Compound & Symmetry & Case & Theory & Remark & Result \\
\hline
ordered Hf0.5Zr0.5O2 & Pc, monoclinic & silicon replacing hafnium, spin-polarized, total moment 0 μB at charge state 0 and 1 μB at charge state -1, not the lowest-energy structure but a metastable one at charge state -1 & HISS & it has rearranged away from the named sites; from an extrapolated curve; such barriers missed their lab check, and real ones can be far lower & classical capture barrier from the configuration-coordinate curves (electron capture at charge 0) 0.04 eV; Marcus capture barrier (electron capture at charge 0) 0.05 eV \\
rutile titanium dioxide & - & yttrium replacing titanium, total spin moment of 1 μB in the 0 charge state and 0 μB in the -1 charge state & DD-r2SCAN & depends on the cell's size; the host also self-traps holes; from an extrapolated curve; such barriers missed their lab check, and real ones can be far lower & classical capture barrier from the configuration-coordinate curves (hole capture at charge -1) 0.15 eV; Marcus capture barrier (hole capture at charge -1) 0.16 eV \\
gallium arsenide (GaAs) & - & gallium on the arsenic site, total spin moment of 3 μB in the +1 charge state and 2 μB in the 0 charge state & DFT (r2SCAN) & the spin is unsure; one charge would lose its carrier to a band; such barriers missed their lab check, and real ones can be far lower & classical capture barrier from the configuration-coordinate curves (hole capture at charge 0) 0.10 eV \\
monoclinic hafnium oxide & P21/c, monoclinic & oxygen monovacancy next to silicon replacing hafnium, 3-coordinate O site, mean O–Hf bond length 2.08 Å, spin-only moments 0 μB (charge -2) and 1 μB (charge -3), charge -3 in a higher-lying local minimum & hybrid DFT (HSE06) & it has rearranged away from the named sites; one charge is never the lowest (negative U); such barriers missed their lab check, and real ones can be far lower & classical capture barrier from the configuration-coordinate curves (electron capture at charge -2) 0.14 eV \\
c-boron nitride & - & boron on the nitrogen site, total spin moment of 1 μB in the +1 charge state and 2 μB in the 0 charge state & HISS & the spin is unsure; a lower electronic state was found; from an extrapolated curve; such barriers missed their lab check, and real ones can be far lower & classical capture barrier from the configuration-coordinate curves (electron capture at charge +1) 2.14 eV \\
silicon (Si) & - & interstitial oxygen atom next to indium on a lattice site, total spin moment of 0 μB in the +1 charge state and 1 μB in the 0 charge state & hybrid DFT (HSE06) & such barriers missed their lab check, and real ones can be far lower & classical capture barrier from the configuration-coordinate curves (hole capture at charge 0) 0.03 eV; Marcus capture barrier (hole capture at charge 0) 0.03 eV \\
4H-silicon carbide & - & silicon monovacancy next to boron replacing carbon, hh configuration (C at an h site, Si at an h site), magnetic moment 0 μB in charge state +1 and 1 μB in charge state 0 & HISS & one charge is never the lowest (negative U); the same atoms are lower as another defect; the spin is unsure; it has rearranged away from the named sites; the carrier changes its orbital on the way; from an extrapolated curve; such barriers missed their lab check, and real ones can be far lower & classical capture barrier from the configuration-coordinate curves (electron capture at charge +1) 0.11 eV \\
β-gallium oxide & C2/m, monoclinic & gallium monovacancy next to calcium replacing gallium, on two Ga sites with 4 and 6 O neighbours (mean bond lengths 1.84 and 2.00 Å, respectively), total moment 2 μB at q = +2 and 1 μB at q = +1, metastable geometry at q = +2 and +1 & HISS & one charge is never the lowest (negative U); the same atoms are lower as another defect; may be a broken-symmetry spin state; the carrier's state changes on the way, so the curve is extrapolated; the carrier changes its orbital on the way; from an extrapolated curve; such barriers missed their lab check, and real ones can be far lower & classical capture barrier from the configuration-coordinate curves (electron capture at charge +2) 1.66 eV \\
monoclinic ZrO2 & P21/c & Sn on Zr's site, net spin 1 μB at charge -1 and 0 μB at charge -2 & hybrid DFT (HSE06) & one charge is never the lowest (negative U); the host also self-traps holes; such barriers missed their lab check, and real ones can be far lower & classical capture barrier from the configuration-coordinate curves (hole capture at charge -2) 2.33 eV; Marcus capture barrier (hole capture at charge -2) 2.11 eV \\
diamond-cubic Ge & Fd-3m & Al on Ge's site next to Ga on Ge's site, net spin 1 μB at charge -1 and 0 μB at charge -2 & hybrid DFT (HSE06) & the pair isn't bound at some charges; the carrier changes its orbital on the way; from an extrapolated curve; such barriers missed their lab check, and real ones can be far lower & classical capture barrier from the configuration-coordinate curves (electron capture at charge -1) 0.16 eV; Marcus capture barrier (electron capture at charge -1) 0.27 eV; Marcus capture barrier (hole capture at charge -2) 0.03 eV \\
β-silicon nitride & - & carbon replacing silicon, total spin moment of 0 μB in the -2 charge state and 1 μB in the -3 charge state & HISS & one charge is never the lowest (negative U); one vibration describes it poorly; the carrier changes its orbital on the way; such barriers missed their lab check, and real ones can be far lower & classical capture barrier from the configuration-coordinate curves (electron capture at charge -2) 1.07 eV \\
quartz (silica) & P3221, trigonal & oxygen monovacancy next to carbon replacing oxygen, total spin moment of 0 μB in the +2 charge state and 1 μB in the +1 charge state & HISS & an unsure charge correction; such barriers missed their lab check, and real ones can be far lower & classical capture barrier from the configuration-coordinate curves (hole capture at charge +1) 0.05 eV; Marcus capture barrier (hole capture at charge +1) 0.02 eV \\
hexagonal La2O3 & P-3m1 & C on O's site, net spin 0 μB at charge +6 and 1 μB at charge +5, in a metastable form at charge +6 & DFT (r2SCAN) & one charge is never the lowest (negative U); an unsure charge correction; the host also self-traps holes; such barriers missed their lab check, and real ones can be far lower & classical capture barrier from the configuration-coordinate curves (hole capture at charge +5) 0.00 eV; Marcus capture barrier (hole capture at charge +5) 0.01 eV \\
wurtzite ZnO & P63mc & Fe on Zn's site, net spin 5 μB at charge +1 and 4 μB at charge 0 & DD-r2SCAN & such barriers missed their lab check, and real ones can be far lower & classical capture barrier from the configuration-coordinate curves (electron capture at charge +1) 0.12 eV; classical capture barrier from the configuration-coordinate curves (hole capture at charge 0) 1.09 eV \\
α-Al2O3 & R-3c & C on Al's site next to a vacancy of O, net spin 0 μB at charge +3 and 1 μB at charge +2, in a metastable form at charge +2 & DFT (r2SCAN) & it has rearranged away from the named sites; one charge is never the lowest (negative U); an unsure charge correction; from an extrapolated curve; such barriers missed their lab check, and real ones can be far lower & classical capture barrier from the configuration-coordinate curves (electron capture at charge +3) 1.63 eV \\
CuAu-I ordered In0.5Ga0.5As & P-4m2, tetragonal & palladium replacing gallium, total spin moment of 1 μB in the 0 charge state and 0 μB in the -1 charge state & DFT (r2SCAN) & one charge would lose its carrier to a band; such barriers missed their lab check, and real ones can be far lower & classical capture barrier from the configuration-coordinate curves (electron capture at charge 0) 0.03 eV \\